We ran r²SCAN on a phosphorus interstitial in cobalt monosilicide (space group P2₁3, no. 198) (preferred site: substitutional P_Si with a Si_Co antisite and an off-lattice Co, nearest neighbours of P: 6 Co, 2 Si) (remark: rough, from a coarse k-mesh) and found that its relaxation volume is 19.8 Å³.
When oxygen replacing nitrogen adjacent to carbon replacing boron in c-boron nitride (global-minimum configuration found for each charge state) is calculated with DD-r²SCAN (remark: not checked against measurements), the relaxation volume (charge +1, Fermi level at the valence band top) is 1.2 Å³, the relaxation volume (charge +1, Fermi level at the conduction band bottom) is 1.8 Å³, the slope of the formation energy with tensile biaxial strain in the (001) plane (charge +1, Fermi level at the valence band top) is -46 meV/%, the slope of the formation energy with tensile strain under uniaxial stress along [110] (charge +1, Fermi level at the valence band top, minimum over orientations) is -104 meV/% and the slope of the formation energy with tensile strain under uniaxial stress along [110] (charge +1, Fermi level at the valence band top, maximum over orientations) is 57 meV/%.
We ran r²SCAN on bismuth replacing yttrium in bixbyite yttrium sesquioxide (global-minimum configuration found for each charge state) (remark: not checked against measurements) and found that its relaxation volume (charge 0) is 5.1 Å³, its slope of the formation energy with tensile biaxial strain in the (001) plane (charge 0) is -47 meV/%, its slope of the formation energy with tensile strain under uniaxial stress along [110] (charge 0, minimum over orientations) is -22 meV/% and its slope of the formation energy with tensile strain under uniaxial stress along [110] (charge 0, maximum over orientations) is -16 meV/%.
We ran DD-r²SCAN on Hf on Al's site next to Y on Al's site in alpha-Al2O3 (space group R-3c) (in its lowest form at each charge) (remark: not checked against measurements) and found that its relaxation volume (charge +1, Fermi level at the valence band top) is 22.9 Å³, its relaxation volume (charge +1, Fermi level at the conduction band bottom) is 31.0 Å³, its slope of the formation energy with tensile biaxial strain in the (001) plane (charge +1, Fermi level at the valence band top) is -699 meV/% and its slope of the formation energy with tensile strain under uniaxial stress along [100] (charge +1, Fermi level at the valence band top) is -247 meV/%.
We ran HSE06 on magnesium replacing silicon adjacent to gallium replacing silicon in α-quartz silicon(IV) oxide (global-minimum configuration found for each charge state) (remark: the pair may not be bound; not checked against measurements) and found that its relaxation volume (charge -2, Fermi level at the valence band top) is 24.7 Å³ and its relaxation volume (charge -2, Fermi level at the conduction band bottom) is -8.9 Å³.
We ran DD-r²SCAN on chromium replacing gallium in CuAu-I ordered In₀.₅Ga₀.₅As (space group P4̄m2, no. 115) (chemically ordered alloy, most stable configuration at every charge state) (remark: not checked against measurements) and found that its relaxation volume (charge 0) is 0.3 Å³, its slope of the formation energy with tensile biaxial strain in the (001) plane (charge 0) is -48 meV/%, its slope of the formation energy with tensile strain under uniaxial stress along [100] of the tetragonal cell (charge 0, minimum over orientations) is -56 meV/% and its slope of the formation energy with tensile strain under uniaxial stress along [100] of the tetragonal cell (charge 0, maximum over orientations) is 9 meV/%.
We ran DD-r²SCAN on silicon replacing germanium adjacent to gallium replacing germanium in rutile germanium(IV) oxide (space group P4₂/mnm, no. 136) (global-minimum configuration found for each charge state) (remark: not checked against measurements) and found that its relaxation volume (charge +1, Fermi level at the valence band top) is 1.1 Å³ and its relaxation volume (charge +1, Fermi level at the conduction band bottom) is 9.5 Å³.
We ran HSEsol on silicon replacing gallium adjacent to calcium replacing gallium in monoclinic gallium sesquioxide (global-minimum configuration found for each charge state) (remark: not checked against measurements) and found that its relaxation volume (charge +1, Fermi level at the valence band top) is 7.8 Å³ and its relaxation volume (charge +1, Fermi level at the conduction band bottom) is 14.9 Å³.